Computed values

compound	space group	system	method	remark	result
amorphous HfO₂ surface with an OH density of 6.7 nm⁻²	-	reaction O-H* + Hf(NMe2)4 → O-Hf(NMe2)3* + HNMe2 (Hf(NMe2)4 = tetrakis(dimethylamido)hafnium) at a full inhibitor layer of 3-hexyne (bound by hexyne + H* → C6H11*; 2.5 per nm²), 10 Pa gas pressure, 1.19 nm² cell	transition-state theory on optB88-vdW//r2SCAN+rVV10	not checked against measurements; a surface atom is drawn up, over an unknown barrier; an unconfirmed saddle; one patch of a glass that a learned potential made; the top may be a constrained point on the way into the layer; with estimated vibrations	log10 of the surface reaction rate constant relative to the adsorbed state, k in s⁻¹, T = 250 °C -4.3
InAl₇N₈	Cm, monoclinic	Ir_Al, alloy with ordered site occupancy, 4b crystallographic site with 4 adjacent nitrogen atoms, 1.90 Å away on average	r2SCAN with HSE06 band edges	spin-orbit coupling matters here, and is left out; less sure for a partly filled d or f shell; the host's gap may be too narrow	ε(-1/-2) − Ev 3.88 eV; Ec − ε(-1/-2) 0.65 eV
Zn and Si co-doped wurtzite GaN (16.7% and 16.7% of cation sites, respectively)	-	fully relaxed, single Ga₃₂Zn₈Si₈N₄₈ SQS	DFT-r2SCAN	the same calculation in r2SCAN+rVV10 missed its lab check	optical dielectric constant normal to the c-axis 5.29; electronic dielectric constant along [0001] 5.46
wurtzite AlN(0001) film sandwiched between C-terminated TaC(111) electrodes under short-circuit conditions	-	8 cation monolayers, single-domain state, abrupt contacts to rs-TaC strained onto the film	r2SCAN+rVV10	not checked against measurements	out-of-plane electric field E_film (negative if opposed to the polarization P) 9.6 MV/cm